Computed values

PdAu₄Sn (space group No. 12), +2.25% (010) biaxial strain, out-of-plane dimension fixed
functional: PBEsol
frequency of the lowest Γ-point optical mode (negative values denote imaginary frequencies): 35.18 1/cm

Au₂SiBi₂ (space group No. 11)
functional: r2SCAN
aggregate shear-wave velocity V_S: 1.086 km s⁻¹
elastic Debye temperature θ_D: 124.8 K